M-phase (P21/c) HfO₂ (110) film with 8 layers of metal ions and vacuum on both sides, each surface carrying 1 added HF per 38 Å² / r²SCAN+rVV10 (remark: not checked against measurements) / change from the bulk in the spacing between cation layers 1 and 2 (counted from the surface, mean of both faces) -7.9 % / change from the bulk in the spacing between cation layers 2 and 3 (counted from the surface, mean of both faces) 3.4 % / change from the bulk in the spacing between cation layers 3 and 4 (counted from the surface, mean of both faces) -2.0 % / change from the bulk in the spacing between cation layers 4 and 5 (counted from the surface, mean of both faces) 1.3 %
polar o-phase (Pca21) ZrO₂ (010) film with 7 layers of metal ions and vacuum on both sides, polar axis ∥ c, adsorbate-free / r²SCAN+rVV10 (remark: this method missed its lab check) / change from the bulk in the spacing between cation layers 1 and 2 (counted from the face with the higher vacuum level) -1.5 % / change from the bulk in the spacing between cation layers 2 and 3 (counted from the face with the higher vacuum level) 7.7 % / change from the bulk in the spacing between cation layers 3 and 4 (counted from the face with the higher vacuum level) -0.2 % / change from the bulk in the spacing between cation layers 4 and 5 (counted from the face with the higher vacuum level) -0.2 % / change from the bulk in the spacing between cation layers 5 and 6 (counted from the face with the higher vacuum level) 0.3 % / change from the bulk in the spacing between cation layers 6 and 7 (counted from the face with the higher vacuum level) -3.4 %
polar o-phase (Pca21) Hf₀.₅Zr₀.₅O₂ (001) film with 4 layers of metal ions and vacuum on both sides, slab with 2 O replaced per side in a 26 Å² cell (2 F per replaced atom), c as the polar axis, Hf planes alternating with Zr planes, positive/negative faces defined as cut / r²SCAN+rVV10 (remark: not checked against measurements; the film left that phase as it relaxed, and what it became depends on the search) / change from the bulk in the spacing between cation layers 1 and 2 (counted from the polarization's positive face) 11.3 % / change from the bulk in the spacing between cation layers 2 and 3 (counted from the polarization's positive face) -7.8 % / change from the bulk in the spacing between cation layers 3 and 4 (counted from the polarization's positive face) 11.3 %